Simulation summary

The reaction Ru(tmm)(CO)3 → Ru(tmm)(CO)2* + CO* (Ru(tmm)(CO)3 = tricarbonyl(trimethylenemethane)ruthenium) at a full inhibitor layer of imidazole (bound by imidazole → C3H3N2* + ½ H2; 6.1 per nm²) on bare Cu(111) (1.48 nm² cell) was studied in optB88-vdW//r2SCAN+rVV10 (remark: not checked against measurements; a product has no bond to the surface, and might desorb; a surface atom is drawn up, over an unknown barrier), where its final-state energy with products adsorbed, relative to reactants at infinite separation equals 1.02 eV.

Within transition-state theory on r2SCAN+rVV10, (benzene)(1,3-cyclohexadiene)ruthenium adsorbed on β-Si3N4(0001) with 6.0 OH/nm² and 6.0 NH/nm² (1.50 nm² surface unit cell) (remark: not checked against measurements; the slab has a lower form) is found to have an Arrhenius E_des for intact molecular desorption at 250 °C of 0.65 eV, a log10(ν_des / s⁻¹) for desorption of the intact molecule at 250 °C of 18.1, a decadic logarithm of the molecular desorption rate constant in s⁻¹ at 150 °C of 10.3, a decadic logarithm of the molecular desorption rate constant in s⁻¹ at 250 °C of 11.8 and a decadic logarithm of the molecular desorption rate constant in s⁻¹ at 350 °C of 12.8.

Within transition-state theory on r2SCAN+rVV10, tris(methylcyclopentadienyl)yttrium adsorbed on a full inhibitor layer of (dimethylamino)trimethylsilane (bound by SiMe3(NMe2) + H* → SiC3H9* + C2H7N; 2.5 per nm²), less one molecule per cell, on a-HfO2 (6.7 OH/nm²) (at a gas pressure of 10 Pa, in a 1.19 nm² simulation cell) (remark: not checked against measurements; one patch of a glass that a learned potential made; with estimated vibrations) is found to have a log10(equilibrium coverage) of the molecularly adsorbed species at 250 °C, as a fraction of sites and with reactions neglected of -4.7.

Within transition-state theory on optB88-vdW//r2SCAN+rVV10, the reaction Ru(EtCp)2 → C14H17Ru* + H* (by C-H scission; Ru(EtCp)2 = bis(ethylcyclopentadienyl)ruthenium) at a full inhibitor layer of phenol (bound by phenol → C6H5O* + ½ H2; 2.5 per nm²) on bare Ru(0001) (1.57 nm² cell, gas at 10 Pa) (remark: not checked against measurements; assumes that the H is carried off; the inhibitors move aside, over an unknown barrier; with estimated vibrations) is found to have a log10 of the net rate per site in s⁻¹ at 150 °C, for this reaction in the absence of competing ones of -13.8, a log10 of the net rate per site in s⁻¹ at 250 °C, for this reaction in the absence of competing ones of -11.5 and a log10 of the net rate per site in s⁻¹ at 350 °C, for this reaction in the absence of competing ones of -9.9.

The reaction MoO2Cl2 → MoO2Cl* + Cl* at a full inhibitor layer of acetic acid (bound by AcOH → C2H3O2* + ½ H2; 7.2 per nm²), less one molecule per cell, on bare Pt(111) (1.67 nm² cell) was studied in rev-vdW-DF2//r2SCAN+rVV10 (remark: not checked against measurements; includes a rearrangement of the surface; the inhibitors move aside, over an unknown barrier), where its final-state energy with products adsorbed, relative to reactants at infinite separation equals -0.59 eV.

Within r2SCAN+rVV10, the reaction C2H5S2* → C2H5S* + S* at a full inhibitor layer of 1,2-ethanedithiol (bound by ethanedithiol → C2H5S2* + ½ H2; 3.4 per nm²) on bare tungsten(110) (1.48 nm² surface unit cell) (remark: this method missed its lab check on layers' densities and losses) is found to have an activation energy barrier of 0.22 eV.

Within r2SCAN+rVV10, methoxo(methyl)bis(methylcyclopentadienyl)hafnium adsorbed on dried amorphous SiO2 surface exposing strained Si sites (free OH density 1.4 nm⁻²) (1.45 nm² surface unit cell) (remark: one patch of a glass that a learned potential made; the slab has a lower form) is found to have a change in surface dipole moment per simulation cell upon adsorption (positive when its positive end faces outward) of 0.40 e Å, an adsorption-energy ZPE correction of 0.16 eV and an entropy change upon adsorption within the harmonic approximation, T = 250 °C, p = 1 bar of -268 J/(mol K).

Within r2SCAN+rVV10, H2 adsorbed on a-Ta2O5 (4.7 OH/nm²) bearing O-Ru(EtCp)* formed by O-H* + Ru(EtCp)(dmpd) → O-Ru(EtCp)* + Hdmpd (1.27 nm² surface unit cell) (remark: a bond of the adsorbed molecule is much longer than in the gas; one patch of a glass that a learned potential made; the precursor's own reaction is doubtful; the slab has a lower form) is found to have a closest H···Ru contact, H of the molecule to Ru of the surface of 1.68 angstrom, a largest relative increase in intramolecular H–H bond length on adsorption of 24 % and a net QTAIM (Bader) charge of the adsorbed species of -0.09 e.

The reaction [C3H7O]* + MoO2Cl2 → Cl* + [C3H7O]MoO2Cl at a full inhibitor layer of isopropanol (bound by iPrOH → C3H7O* + ½ H2; 5.0 per nm²), less one molecule per cell, on clean TiN(100) surface (1.78 nm² surface unit cell) was studied in rev-vdW-DF2//r2SCAN+rVV10 (remark: not checked against measurements; in the adsorbed product the ligand only bridges to the surface), where its final-state energy with products adsorbed, relative to reactants at infinite separation equals -0.75 eV.

Within optB88-vdW//r2SCAN+rVV10, HfCl4 adsorbed on a full inhibitor layer of butylphosphonic acid (bound by BuPO3H2 → PC4H10O3* + H*; 2.8 per nm²) on wurtzite CoO(0001) with 5.7 bridging OH per nm² (a model of cobalt's native oxide) (1.40 nm² cell) (remark: not checked against measurements; it binds more strongly between the inhibitors; this method nearly closes the oxide's gap) is found to have a molecular adsorption energy (negative if bound) of -1.64 eV.

The reaction Ru(EtCp)* + H2 → RuH* + EtCpH on hydroxylated monoclinic ZrO2(-111), with 4.5 bridging OH per nm², carrying the product of O-H* + Ru(EtCp)(dmpd) → O-Ru(EtCp)* + Hdmpd (1.33 nm² surface unit cell) was studied in optB88-vdW//r2SCAN+rVV10 (remark: not checked against measurements; a barrierless path may exist; from a constrained structure, not a true saddle; includes a rearrangement of the surface), where its reaction barrier from the adsorbed state equals 0.30 eV.

The reaction Si-H* + HfCp(NMe2)3 → Si-Hf(C5H5)(NMe2)2* + HNMe2 (HfCp(NMe2)3 = (cyclopentadienyl)tris(dimethylamido)hafnium) on hydrogen-terminated silicon (110) surface with one H atom on each topmost Si (1.25 nm² surface unit cell) was studied in ωB97M-V//r2SCAN+rVV10 (remark: not checked against measurements), where its ΔEr for non-interacting reactants going to non-interacting products equals 0.04 eV.

Within transition-state theory on r2SCAN+rVV10, the reaction [C6H5N]H* + MoO2Cl2 → [C6H5N]MoO2Cl* + HCl at a full inhibitor layer of aniline (bound by aniline → C6H6N* + ½ H2; 3.9 per nm²) on bare cubic TaN(100), distorted (1.54 nm² cell, gas at 10 Pa) (remark: not checked against measurements; from a constrained structure, not a true saddle; its electronic state is in doubt; the adsorbed precursor is ionized, so this holds only at about one per cell; the ideal slab's distortion is peculiar to this cell; with estimated vibrations) is found to have a log10 of the net rate per site in s⁻¹ at 250 °C, for this reaction in the absence of competing ones of -16.1, a log10 of the net rate per site in s⁻¹ at 400 °C, for this reaction in the absence of competing ones of -12.5 and a log10 of the net rate per site in s⁻¹ at 550 °C, for this reaction in the absence of competing ones of -10.7.

The reaction RuEt(CO)2* + H2 → RuH(CO)2* + C2H6 on Cu2O(100) with 5.6 bridging OH per nm² (a model of copper's native oxide), carrying the product of O-H* + RuCpEt(CO)2 → O-RuEt(CO)2* + CpH (1.43 nm² cell, gas at 10 Pa) was studied in transition-state theory on HSE06-D3(BJ)//r2SCAN+rVV10 (remark: not checked against measurements; a higher saddle may lie on the way; the path was followed in a higher electronic state; the precursor's own reaction is doubtful), where its activation energy of the reaction from the adsorbed state, from the local Arrhenius slope at 250 °C equals 1.05 eV, its log10 of the first-order rate constant for reaction of the adsorbed species, in s⁻¹, at 250 °C equals 0.3 and its lg of the reactive collision probability at the surface at 250 °C equals -12.6.

The reaction C5H4N* + H2 → pyridine + H* at a full inhibitor layer of pyridine (bound by pyridine → C5H4N* + H*; 3.8 per nm²) on clean C54-TiSi2(001) surface (at a gas pressure of 10 Pa, in a 1.57 nm² simulation cell) was studied in transition-state theory on optB88-vdW//r2SCAN+rVV10 (remark: r2SCAN+rVV10 missed its lab check on layers' densities and losses; a higher saddle may lie on the way; may be too slow, as its settled product isn't used; other bonds change too; the slab has a lower form), where its activation energy of the reaction from the adsorbed state, from the local Arrhenius slope at 250 °C equals 1.35 eV, its log10 of the first-order rate constant for reaction of the adsorbed species, in s⁻¹, at 250 °C equals 0.1, its log10 of the backward rate constant (s⁻¹) at 250 °C equals 5.8 and its lg of the reactive collision probability at the surface at 250 °C equals -16.6.

The reaction O-H* + MoO2Cl2 → O-MoO2Cl* + HCl at a full inhibitor layer of octylphosphonic acid (bound by OctPO3H2 → OctPO3H2*; 4.5 per nm²) on a-Al2O3 (7.2 OH/nm²) (at a gas pressure of 10 Pa, in a 1.11 nm² simulation cell) was studied in transition-state theory on r2SCAN+rVV10 (remark: not checked against measurements; an unconfirmed saddle; one patch of a glass that a learned potential made; the reference layer relaxed to a lower form; the slab has a lower form; with estimated vibrations), where its log10 of the prefactor of the reaction from the adsorbed state in s⁻¹ at 400 °C equals 12.4 and its log10 of the first-order rate constant for reaction of the adsorbed species, in s⁻¹, at 400 °C equals -4.3.

Within transition-state theory on optB88-vdW//r2SCAN+rVV10, the reaction [C6H6N]* + Ru(tmm)(CO)3 → [C6H6N]Ru(tmm)(CO)2* + CO (Ru(tmm)(CO)3 = tricarbonyl(trimethylenemethane)ruthenium) at a full inhibitor layer of aniline (bound by aniline + OH* → C6H6N* + H2O; 2.7 per nm²), less one molecule per cell, on amorphous MoO3 surface bearing 4.1 OH groups per square nanometer, a model of the native oxide on Mo metal (at a gas pressure of 10 Pa, in a 1.46 nm² simulation cell) (remark: not checked against measurements; a structure isn't fully relaxed; from a constrained structure, not a true saddle; one patch of a glass that a learned potential made; with estimated vibrations) is found to have a log10 of the first-order rate constant for reaction of the adsorbed species, in s⁻¹, at 250 °C of -9.9.

The reaction Mo(CO)6 → MoC6O6* (in which the surface's O-H bond parts) on hydroxylated (0001) surface of wurtzite ZnO with 5.6 bridging OH groups per nm² (at a gas pressure of 10 Pa, in a 1.08 nm² simulation cell) was studied in transition-state theory on r2SCAN+rVV10 (remark: this method missed its lab check on sticking probabilities; the polar slab has an unscreened field; the product can fall back, so it assumes a further step that takes 1 s), where its log10 of the net rate per site in s⁻¹ at 150 °C, for this reaction in the absence of competing ones equals 1.2, its log10 of the net rate per site in s⁻¹ at 250 °C, for this reaction in the absence of competing ones equals -1.8, its log10 of the net rate per site in s⁻¹ at 350 °C, for this reaction in the absence of competing ones equals -4.0 and its log10 of the net rate per site in s⁻¹ at 450 °C, for this reaction in the absence of competing ones equals -5.5.

The reaction [C5H14NSi]* + HfCl4 → Cl* + [C5H14NSi]HfCl3* at a full inhibitor layer of (dimethylamino)trimethylsilane (bound by SiMe3(NMe2) → SiC5H14N* + ½ H2; 2.0 per nm²) on bare rhodium(111) (at a gas pressure of 10 Pa, in a 0.99 nm² simulation cell) was studied in transition-state theory on optB88-vdW//r2SCAN+rVV10 (remark: not checked against measurements; its electronic state is in doubt; r2SCAN+rVV10's magnetism here may be an artefact; with estimated vibrations), where its log10 of the first-order rate constant for reaction of the adsorbed species, in s⁻¹, at 250 °C equals 1.2.

Within transition-state theory on r2SCAN+rVV10 (no better than guessing on published processes), the initial uptake of tetrakis(tert-butoxo)hafnium with no inhibitor on bare Cu(111) versus amorphous Si2N2O with 1.7 NH2, 3.4 OH and 3.4 NH per nm² (precursor partial pressure 10 Pa) (remark: this method missed its lab check on sticking probabilities; first steps on ideal surfaces, not a film's selectivity; one patch of a glass that a learned potential made; the limits are for a further step that takes 1 s or no time; the slab has a lower form; this approach missed its lab check on selectivity) is found to have a lower limit of log10 of the uptake-rate ratio Cu(111)/Si2N2O at 350 °C of -1.8 and a log10(uptake rate on Cu(111) / uptake rate on Si2N2O) at 350 °C, upper limit of 1.9.

Within transition-state theory on rev-vdW-DF2//r2SCAN+rVV10, the reaction Ru(C6H6)(chd·H)* + H2 → RuH(C6H6)* + chd·H2 on amorphous WO3 with 4.1 OH per nm² (a model of tungsten's native oxide), carrying the product of O-H* + Ru(C6H6)(chd) → O-Ru(C6H6)(chd·H)* (at a gas pressure of 10 Pa, in a 1.46 nm² simulation cell) (remark: not checked against measurements; a lower path may exist; one patch of a glass that a learned potential made; with estimated vibrations) is found to have a log10 of the first-order rate constant for reaction of the adsorbed species, in s⁻¹, at 250 °C of 6.3.

The initial uptake of (cyclopentadienyl)tris(dimethylamido)hafnium with no inhibitor on bare Cu(111) versus β-Si3N4(0001) with 6.0 Cl and 6.0 NH per nm² (precursor partial pressure 10 Pa) was studied in transition-state theory on rev-vdW-DF2//r2SCAN+rVV10 (no better than guessing on published processes) (remark: this method missed its lab check on sticking probabilities; first steps on ideal surfaces, not a film's selectivity; the limits are for a further step that takes 1 s or no time; this approach missed its lab check on selectivity; uptake on Cu(111) may be too high; uptake on chlorinated Si3N4 may be too high), where its lower limit of log10 of the uptake rate on Cu(111) over that on chlorinated Si3N4 (150 °C) equals 36.3, its lower limit of log10 of the uptake rate on Cu(111) over that on chlorinated Si3N4 (250 °C) equals 30.1, its lower limit of log10 of the uptake rate on Cu(111) over that on chlorinated Si3N4 (350 °C) equals 25.9, its upper limit of log10 of the uptake rate on Cu(111) over that on chlorinated Si3N4 (150 °C) equals 43.4, its upper limit of log10 of the uptake rate on Cu(111) over that on chlorinated Si3N4 (250 °C) equals 35.9 and its upper limit of log10 of the uptake rate on Cu(111) over that on chlorinated Si3N4 (350 °C) equals 30.7.

Within transition-state theory on r2SCAN+rVV10, the reaction C5H7O2* + H2 → Hacac + H* at a full inhibitor layer of acetylacetone (enol) (bound by Hacac + OH* → C5H7O2* + H2O; 2.5 per nm²) on model Ru native oxide: disordered RuO2 overlayer on Ru(0001), 3.8 OH per nm² (at a gas pressure of 10 Pa, in a 1.57 nm² simulation cell) (remark: this method missed its lab check on layers' densities and losses; may be too slow, as its settled product isn't used; one patch of a glass that a learned potential made; the loss may only thin the layer) is found to have a log10 of the net rate per site in s⁻¹ at 150 °C, for this reaction in the absence of competing ones of -15.9, a log10 of the net rate per site in s⁻¹ at 250 °C, for this reaction in the absence of competing ones of -11.2, a log10 of the net rate per site in s⁻¹ at 350 °C, for this reaction in the absence of competing ones of -8.0 and a log10 of the net rate per site in s⁻¹ at 450 °C, for this reaction in the absence of competing ones of -5.8.